We ran PET-OMAD-S (machine-learned potential) on Al2In6Sb7As (Cm, monoclinic) and found that its atomic volume is 32.2 A^3/atom.
We ran PET-OMat-S (machine-learned potential) on Mn2AuAl (Pmmm) and found that its atomic volume is 14.8 A^3/atom.